First-principles data

formula & symmetry & system & method & remark & result \\
\hline
O vacancy with added NH near the interface of SiO2 on the polar faces of GaN & - & a-SiO2/GaN(0001) Ga-face, interface 1, 0.7 Å into the a-SiO2 & HSE & one site in one model & net spin moment, q = +1 1 μB; maximum Hirshfeld spin moment on a single atom (N), charge state +1 0.72 μB \\
Rh & Fm-3m & in shear on (001) along [110], other stresses relaxed & r²SCAN & past the first instability in r2SCAN & energy increase ΔE relative to the unsheared crystal at 14% shear strain 148.1 meV per atom; energy increase ΔE relative to the unsheared crystal at 17.5% shear strain 216.2 meV per atom; energy increase ΔE relative to the unsheared crystal at 18.6% shear strain 237.5 meV per atom; energy increase ΔE relative to the unsheared crystal at 21% shear strain 286.8 meV per atom; energy increase ΔE relative to the unsheared crystal at 24.5% shear strain 352.6 meV per atom \\